Calculated properties

NiIn₂ (I4/mcm) by DFT-PBEsol → E_form -0.15 eV atom⁻¹
InGa₆As₅Sb₂ (Imm2) by DFT-r2SCAN → E_form -0.35 eV atom⁻¹
PtTe (R3m) by DFT-r2SCAN → E_form -0.29 eV atom⁻¹
In₃PSb₂ (P3m1) by DFT (LDA) → E_form -0.09 eV atom⁻¹
Sn₂Ge₂STe₃ (R3m) by optB88-vdW (remark: doubtful: it includes the strain energy of another functional's geometry) → E_form -0.26 eV atom⁻¹
RuPb₄P₄ (P1) by DFT-r2SCAN → E_form 0.02 eV atom⁻¹
GaGeP (P3m1) by DFT (LDA) → E_form -0.23 eV atom⁻¹
B4P3N (Imm2) by RPA@r²SCAN → E_form -0.17 eV atom⁻¹
Ti₆CSb₂ (P6̄2m) by BLYP (remark: doubtful: it includes the strain energy of another functional's geometry) → E_form -0.36 eV atom⁻¹
MgSeO4 (I-4) by MS0 → E_form -1.53 eV atom⁻¹; vs experimental value: MgSeO4 (phase not stated): formation enthalpy = -968.51 kJ/mol, or -1.673 eV/atom (298 K)
WPt₂Cu (P4/mmm) by DFT-HSE06 → E_form -0.31 eV atom⁻¹
Ti₂As (I4/mmm) by DFT-HSE06 → E_form -0.96 eV atom⁻¹
Nb₃As (Pm3̄n) by DFT (LDA) → E_form -0.40 eV atom⁻¹
CsScCdF₆ (P312) by optB88-vdW → E_form -3.49 eV atom⁻¹
IrTeCl (P3m1) by DFT (LDA) (remark: doubtful: it includes the strain energy of another functional's geometry) → E_form -0.30 eV atom⁻¹
KC₂S₂ (I4/mmm) by DFT-PBEsol → E_form -0.18 eV atom⁻¹
SnGe₃Se₂Te₂ (R3m) by rVV10 → E_form -0.24 eV atom⁻¹
MgAg₃ (Pmmm) by DFT-PBEsol → E_form -0.13 eV atom⁻¹
Nb₃Au₂ (I4/mmm) by MACE-MPA-0 (machine-learned potential) → E_form -0.14 eV atom⁻¹
LaScO₃ (P2₁/m) by DFT-PBEsol → E_form -3.56 eV atom⁻¹
Mg₄Te₃O (P4̄3m) by rVV10 → E_form -1.18 eV atom⁻¹
Li₂InAlSe₄ (I4̄) by vdW-DF2 → E_form -1.15 eV atom⁻¹
OsTlOCl4 (C2/m) by DFT-HSE06 (remark: doubtful: it includes the strain energy of another functional's geometry) → E_form -0.72 eV atom⁻¹
Mg₃CdO₄ (R3̄m) by DFT (LDA) → E_form -2.77 eV atom⁻¹
CsIrS₂ (P3̄m1) by r²SCAN+D3(BJ)-ATM → E_form -0.88 eV atom⁻¹
LaScNi2Al2 (P-3m1) by DFT (LDA) → E_form -0.51 eV atom⁻¹
Rh₆Cu₃SnSi₂ (Immm) by rVV10 (remark: doubtful: it includes the strain energy of another functional's geometry) → E_form -0.37 eV atom⁻¹
RbNaIn₂Si₂ (P4mm) by PET-MAD-S 1.6 (machine-learned potential) → E_form -0.01 eV atom⁻¹
In₃AlAs₃N (R3m) by DFT (LDA) → E_form -0.21 eV atom⁻¹
In₄AlAs₄Sb (R3m) by AM05 (remark: doubtful: it includes the strain energy of another functional's geometry) → E_form -0.20 eV atom⁻¹
MgPt2Sn (I4/mmm) by DFT-PBEsol → E_form -0.61 eV atom⁻¹
W₃MoRh₂ (Fmm2) by PET-MAD-S 1.6 (machine-learned potential) → E_form 0.12 eV atom⁻¹